{"compound": "C7H10ClN3O3S", "space_group": "P-1, #2", "method": "DFT-HSE06", "computed VBM–CBM gap [eV]": 4.75}